At the HSE06 ΔSCF on r2SCAN geometries level, an O atom (neighbours Ga at 1.91 Å (which has 4 O), Zn at 2.02 Å (4 O), In at 2.16 Å (6 O), In at 2.37 Å (6 O)) in amorphous In-Ga-Zn-O (In:Ga:Zn = 3:2:1) (defect-free, quenched sample 7) (remark: not checked against measurements; a learned potential made the glass) shows an O 1s chemical shift in binding energy, referenced to the average of all O sites in the defect-free film of 0.49 eV.

According to HSE06, the Na_Cu–Zn_Cu complex in cuprite (copper(I) oxide) (in its lowest form at each charge) (remark: the supercell may bias an open shell's anisotropy; its two charges lie on unlike sites or axes; not checked against measurements) has a Fermi level above EV at which the stable charge state changes between +1 and 0, for a hydrostatic volume change of +1.5% of 1.453 eV, a charge transition level ε(+1/0) relative to the VBM at -2% biaxial strain in the (001) plane, most favorable defect orientation of 1.377 eV, a charge transition level ε(+1/0) relative to the VBM at +2% biaxial strain in the (001) plane, most favorable defect orientation of 1.339 eV, a Fermi level above EV at which the stable charge state changes between +1 and 0, for the lowest-energy defect orientation at -1% strain under uniaxial stress along [110] of 1.435 eV and a Fermi level above EV at which the stable charge state changes between +1 and 0, for the lowest-energy defect orientation at +1% strain under uniaxial stress along [110] of 1.438 eV.